r2SCAN predicts that a neutral Ru-on-Cu antisite in RuNi2Cu (P-6m2) (36-atom cell) (remark: doubtful) has a total spin moment ms of the cell of 6.48 μB.
LDA predicts that a substitutional nitrogen impurity at the oxygen site in BeO (beryllium oxide) (F-43m, #216) (1-in-27 replacement) has a total spin moment ms of the cell of 0.999 μB and a largest atomic spin magnetic moment of 0.424 μB.
r2SCAN predicts that a neutral vacancy on the arsenic sublattice (site 2 of 4) in Ga₂Al₅BAs₈ (Fmm2, #42) (supercell of 32 atoms) (remark: doubtful) has a total spin moment ms of the cell of 1 μB.
PBEsol gives a substitutional hafnium impurity at the scandium site (next to 5 Br and 1 Co) in Sc₇CoBr₁₂ (R-3, #148) (Hf doping level: 14.3%) a total spin moment ms of the cell of 1 μB and a largest atomic spin magnetic moment of 0.409 μB.
vdW-DF-cx gives a substitutional nickel impurity at the mercury site in cinnabar-type mercuric oxide (1-in-12 replacement) a total spin moment ms of the cell of 2 μB and a largest atomic spin magnetic moment of 1.502 μB.
r2SCAN+D3(BJ) predicts that a substitutional antimony impurity at the tellurium site in ordered Mg₀.₂₅Cd₀.₇₅Te (P-43m, #215) (1-in-16 replacement) (remark: doubtful) has a total spin moment ms of the cell of 1 μB and a largest atomic spin magnetic moment of 0.187 μB.
r2SCAN predicts that a neutral S vacancy (next to 1 Ni) in a sheet of NiTa2S6 (27-atom cell) (remark: doubtful) has a total spin moment ms of the cell of 1.782 μB.
r2SCAN+rVV10 gives Bi substituting for W (site 1 of 4) in W2Se3Te (Pmm2) (1 in 8) a total spin moment ms of the cell of 1 μB and a largest atomic spin magnetic moment of 0.236 μB.
MVS gives a neutral sulfur-on-antimony antisite in SbSBr (antimony sulfobromide) (Pnma, #62) (supercell of 24 atoms) a total spin moment ms of the cell of 1 μB and a largest atomic spin magnetic moment of 0.279 μB.
PBEsol predicts that a neutral Al interstitial in In2GaAl3Sb6 (P-4m2) (24-atom cell) (remark: doubtful) has a total spin moment ms of the cell of 0.218 μB and a largest atomic spin magnetic moment of 0.042 μB.
LDA+U predicts that a substitutional scandium impurity at the titanium site in ordered Hf₀.₅Ti₀.₅O₂ (Pnc2, #30) (1-in-4 replacement) has a total spin moment ms of the cell of 0.933 μB and a largest atomic spin magnetic moment of 0.130 μB.
PBEsol gives In₁₂Ga₃Si₂N₁₃ (C2, #5) (dopants far apart) a total spin moment ms of the cell of 1.93 μB, a largest atomic spin magnetic moment of 0.219 μB and a defect pairing energy (negative when pairing is favourable) of -0.582 eV.
TM predicts that a neutral vacancy on the selenium sublattice (next to 2 Cr, 1 Ga and 1 Zn) in Zn₂Cr₃GaSe₈ (R-3m, #166) (supercell of 28 atoms) (remark: not the ground state; doubtful: the moment doesn't fit the electron count, so bands are partly filled on this k-mesh) has a total spin moment ms of the cell of 19.12 μB and a largest atomic spin magnetic moment of 3.365 μB.
SCAN predicts that a neutral aluminum-on-arsenic antisite in ordered Ga₀.₅Al₀.₅P₀.₇₅As₀.₂₅ (Cmm2, #35) (supercell of 32 atoms) has a total spin moment ms of the cell of 2 μB and a largest atomic spin magnetic moment of 0.164 μB.
vdW-DF-C09 gives a neutral iodine self-interstitial in AgTlI₂ (I4/mcm, #140) (supercell of 32 atoms) a total spin moment ms of the cell of 1 μB and a largest atomic spin magnetic moment of 0.337 μB.
r2SCAN predicts that a substitutional scandium impurity at the calcium site in Li₂CaMgCl₆ (R3, #146) (1-in-4 replacement) has a total spin moment ms of the cell of 1 μB and a largest atomic spin magnetic moment of 0.729 μB.
vdW-DF gives a neutral rubidium self-interstitial in RbTlClBr (P4/mmm, #123) (supercell of 32 atoms) a total spin moment ms of the cell of 0.998 μB and a largest atomic spin magnetic moment of 0.228 μB.
EV93 predicts that a substitutional chromium impurity at the vanadium site in Mg₃VO₄ (Cmmm, #65) (1-in-4 replacement) has a total spin moment ms of the cell of 1 μB and a largest atomic spin magnetic moment of 3.539 μB.
r2SCAN+D3(BJ) predicts that a neutral vacancy on the hydrogen sublattice in KHBr₂ (P6₃/mmc, #194) (supercell of 32 atoms) has a total spin moment ms of the cell of 1 μB and a largest atomic spin magnetic moment of 0.416 μB.
PBEsol gives a substitutional iron impurity at the palladium site in PbPdF₄ (I4/mcm, #140) (1-in-4 replacement) a total spin moment ms of the cell of 4.074 μB and a largest atomic spin magnetic moment of 3.511 μB.
r2SCAN+rVV10 predicts that a substitutional lead impurity at the tantalum site in LiNbO3-type lithium tantalate (1-in-8 replacement) has a total spin moment ms of the cell of 1 μB and a largest atomic spin magnetic moment of 0.147 μB.
r2SCAN predicts that a substitutional lithium impurity at the magnesium site in MgPt₃O₆ (Cmmm, #65) (1-in-4 replacement) (remark: doubtful) has a total spin moment ms of the cell of 0.333 μB and a largest atomic spin magnetic moment of 0.067 μB.
r2SCAN+D3(BJ) predicts that a neutral vacancy on the niobium sublattice in CsBiNb₂O₇ (Pmc2₁, #26) (supercell of 44 atoms) has a total spin moment ms of the cell of 3 μB and a largest atomic spin magnetic moment of 0.664 μB.
LDA gives a neutral vacancy on the iodine sublattice in Rb₃OI (P6₃/mmc, #194) (supercell of 30 atoms) (remark: doubtful: the run may have ended in a false, metastable or unconverged electronic or spin state) a total spin moment ms of the cell of 0.000 μB and a largest atomic spin magnetic moment of 0.000 μB.
vdW-DF-cx predicts that a neutral vacancy on the cadmium sublattice (site 2 of 2) in CdSbO₃ (R3, #146) (supercell of 30 atoms) (remark: doubtful) has a total spin moment ms of the cell of 0.250 μB and a largest atomic spin magnetic moment of 0.063 μB.
r2SCAN predicts that a substitutional manganese impurity at the germanium site in stannite copper zinc germanium selenide (1-in-4 replacement) (remark: doubtful: the moment doesn't fit the electron count, so bands are partly filled on this k-mesh) has a total spin moment ms of the cell of 3.148 μB and a largest atomic spin magnetic moment of 4.098 μB.
r2SCAN predicts that a substitutional palladium impurity at the tantalum site in M-yttrium tantalate (1-in-4 replacement) has a total spin moment ms of the cell of 1 μB and a largest atomic spin magnetic moment of 0.291 μB.
r2SCAN predicts that a neutral Re vacancy in Rb2ReBr6 (Fm-3m) (36-atom cell) (remark: not the ground state; doubtful) has a total spin moment ms of the cell of 5 μB.
LDA predicts that a neutral vacancy on the boron sublattice in BaBiBO₄ (barium bismuth oxyborate) (P-1, #2) (supercell of 28 atoms) has a total spin moment ms of the cell of 1 μB and a largest atomic spin magnetic moment of 0.568 μB.
PBEsol predicts that a neutral vacancy on the cadmium sublattice (site 1 of 2) in Cd₂Zn₄SeTe₅ (P3m1, #156) (supercell of 36 atoms) (remark: doubtful: the moment doesn't fit the electron count, so bands are partly filled on this k-mesh) has a total spin moment ms of the cell of 0.576 μB and a largest atomic spin magnetic moment of 0.066 μB.
r2SCAN gives Be6Cd2Zn4Te11Br (Cm) (close pair) (remark: doubtful) a total spin moment ms of the cell of 0.222 μB, a largest atomic spin magnetic moment of 0.049 μB and a defect pairing energy (negative when pairing is favourable) of -0.858 eV.
WC gives a neutral vacancy on the fluorine sublattice in NaSnGaF₆ (P312, #149) (supercell of 27 atoms) a total spin moment ms of the cell of 1 μB and a largest atomic spin magnetic moment of 0.475 μB.